{"compound": "aqueous [Sn(HPO4)(OH)2]²⁻", "system": "trigonal pyramidal, singlet, ligand bound by 1 phosphoryl O, protonated at phosphoryl O; ligand, in any protonation state: phosphate", "method": "B3LYP-D4/C-PCM with 12 explicit outer waters", "mean Sn–O_phosphoryl distance [Å]": 2.209, "average Sn–OH bond length [Å]": 2.146, "number of H-bonds donated to outer-shell waters": 0.00, "no. of H-bonds accepted from outer H₂O": 10}